First-principles data

- LaPb2TaO6 (Pmm2): SevenNet-l3i5 (machine-learned potential) heat of formation -2.3 eV per atom